DFT results

With r²SCAN shifted to the HSE06 gap + spin-orbit coupling, we obtain for monoclinic AgBi$_5$Nb$_4$O$_{18}$ (space group Cm) a direct absorption onset at α = 1 μm⁻¹ of 3.75 eV, a calculated absorption onset energy minus bandgap of 0.37 eV, a direct absorption onset at α = 10 μm⁻¹ of 4.51 eV, a direct absorption coefficient at 589 nm of 0.00 per μm and a theoretical maximum power conversion efficiency of a 0.5 μm thick solar cell from direct absorption of 0.5 %. Calculations on monoclinic Ba$_2$Ag$_7$Ga$_2$ (space group C2/m) with DFT (r2SCAN) yield a mean Ba Bader volume of 28.1 Å³, a mean Ag Bader volume of 22.8 Å³ and a mean Ga Bader volume of 20.4 Å³. Calculations on triclinic BaCu(SeO$_4$)$_2$ (space group P$\bar{1}$) with r²SCAN+U yield a magnetic moment of 0.08 Bohr magnetons per atom. With r²SCAN shifted to the HSE06 gap, we obtain for cubic NaLiTlSb (space group F$\bar{4}$3m) a refractive index in the long-wavelength limit of 5.50, a clamped-ion dielectric permittivity ε(∞) of 30.3, a refractive index at 589 nm of 2.33, a direct absorption onset at α = 1 μm⁻¹ of 0.90 eV, a calculated absorption onset energy minus bandgap of 0.18 eV and a direct absorption onset at α = 10 μm⁻¹ of 1.17 eV. With r²SCAN shifted to the HSE06 gap, we obtain for orthorhombic Y$_3$GaS$_6$ (space group Cmc2$_1$) a refractive index in the long-wavelength limit of 2.41, a clamped-ion dielectric permittivity ε(∞) of 5.80, a refractive index at 589 nm of 2.53, a long-wavelength birefringence of 0.052, a birefringence at 589 nm of 0.060 and a V$_d$ of 15. Calculations on the 193Ir Mössbauer spectrum of tetragonal LaIr$_4$Sn$_6$ (space group I$\bar{4}$2m) with DFT (r2SCAN) yield a δ(Ir) relative to metallic Ir of -0.72 mm/s. Calculations on orthorhombic RbLiNp$_2$Se$_4$ (space group Cmcm) with r²SCAN+rVV10 shifted to the HSE06 gap yield a calculated absorption onset energy minus bandgap of 0.09 eV, a direct absorption onset at α = 10 μm⁻¹ of 1.03 eV, a direct absorption coefficient at 589 nm of 1.5 per μm and a theoretical maximum power conversion efficiency of a 0.5 μm thick solar cell from direct absorption of 26.8 %. Calculations on Sr2YBiCu2O7 (space group Ima2) with DFT (r2SCAN) yield an abs(m$_{spin}$) on Cu (SOC) of 0.50 μ_B. Calculations on rhombohedral Sc$_2$Ru$_3$Ga (space group R$\bar{3}$m) with DFT (r2SCAN) yield a ħω_p (intraband, unscreened) of 4.09 eV, an unscreened plasma energy (minimum over polarisation directions) of 3.83 eV, a lowest bulk plasmon energy of 9.83 eV, a −ε$_1$/ε$_2$ at 633 nm of 0.27, a solar absorptance α$_s$ (opaque) of 36 % and a T$_{vis}$ of a 10 nm film of 20 %. With r²SCAN+rVV10, we obtain for rhombohedral Ba$_4$N$_2$IBr (space group R$\bar{3}$m) an electron effective mass m$_n$* (density of states) of 1.4 m_e, an electron effective density of states (Nc) at 300 K of 4e+19 cm⁻³, an energy offset of the second conduction band from the first of 0.22 eV, an effective hole mass of 2.0 m_e, a m$_h$* (DOS) of 4.8 m_e and a 300 K effective density of valence-band states N$_V$ of 2.6e+20 cm⁻³. With DFT (r2SCAN), we obtain for orthorhombic Ba$_3$Pd$_4$Si$_4$ (space group Immm) an enthalpy of formation of -0.68 eV per atom. With DFT (r2SCAN), we obtain for monoclinic Ba$_2$SrRhO$_6$ (space group C2/m) a second-order elastic constant C$_{11}$ of 175 GPa, a second-order elastic constant C$_{12}$ of 64.6 GPa, a second-order elastic constant C$_{13}$ of 92.6 GPa, a second-order elastic constant C$_{22}$ of 168 GPa, a second-order elastic constant C$_{23}$ of 92.9 GPa and a second-order elastic constant C$_{33}$ of 145 GPa. With r²SCAN + spin-orbit coupling, we obtain for YZr3F15 (space group C2/c) a SOC-induced valence-band spin splitting of 0.00 meV, a spin-splitting coefficient α$_{VB}$ of 0.00 eV Å, a conduction-electron spin splitting of 0.00 meV and a conduction-band spin-splitting constant α of 0.00 eV Å. With DFT (r2SCAN), we obtain for hexagonal Sc$_2$Si (space group P$\bar{6}$2m) an enthalpy of formation of -0.69 eV per atom. With DFT (r2SCAN), we obtain for Au(AsF6)F (space group Imma) a V/N of 15.9 Å³/atom. With DFT (r2SCAN), we obtain for monoclinic La$_3$AlGe (space group C2/m) a lanthanum 5d occupation number per atom of 2.2, an occupied La 5d band centre relative to E$_F$ of -1.40 eV, a lanthanum 4f occupation number per atom of 0.1, an occupied La 4f band centre relative to E$_F$ of -1.03 eV, an aluminum 3p occupation number per atom of 2.1 and an occupied Al 3p band centre relative to E$_F$ of -1.58 eV.